Task: estimate the r2SCAN+rVV10 result for Eu2PO3N (space group P-3m1).
Answer: largest atomic magnetic moment 6.83 μ_B, net magnetization 1.64 T, abs(P(EF)) 100 % and E(lowest non-FM order) − E(FM) 5 meV per magnetic atom